Q: What does DFT (r2SCAN) give for Eu2PtH4 in I4/mmm?
A: The nearest neighbours (Pt–H) is 1.66 Å and the nearest neighbours (Eu–H) is 2.37 Å.

Q: What does r²SCAN+rVV10 give for Tl2Pu2HfSe6 in C2/m?
A: The nearest neighbours (Hf–Se) is 2.69 Å, the nearest neighbours (Pu–Se) is 2.90 Å and the nearest neighbours (Tl–Se) is 3.23 Å.

Task: estimate the DFT (r2SCAN) result for Sr2Cu12Zn5 in R-3m.
Answer: nearest neighbours (Zn–Zn) 2.47 Å, nearest neighbours (Cu–Zn) 2.49 Å and nearest neighbours (Sr–Cu) 3.13 Å

Q: What does r²SCAN+rVV10 give for PuHBr2 in R3m?
A: The nearest neighbours (Pu–H) is 2.27 Å and the nearest neighbours (Pu–Br) is 2.99 Å.

Q: What does r²SCAN+rVV10 give for AgAlBr2Cl2 in P1?
A: The nearest neighbours (Al–Cl) is 2.15 Å, the nearest neighbours (Al–Br) is 2.31 Å and the nearest neighbours (Ag–Cl) is 2.59 Å.

Q: What does DFT (r2SCAN) give for YScMg2 in P4/mmm?
A: The nearest neighbours (Sc–Mg) is 3.22 Å and the nearest neighbours (Y–Mg) is 3.22 Å.

Q: What does r²SCAN+rVV10 give for C14H12CoN4 in C2/c?
A: The nearest neighbours (C–H) is 1.08 Å, the nearest neighbours (C–N) is 1.34 Å, the nearest neighbours (C–C) is 1.39 Å and the nearest neighbours (Co–N) is 1.97 Å.

Task: estimate the DFT (r2SCAN) result for ordered AgTe0.5S1.5 in C2/c.
Answer: nearest neighbours (Te–S) 2.42 Å and nearest neighbours (Ag–S) 2.75 Å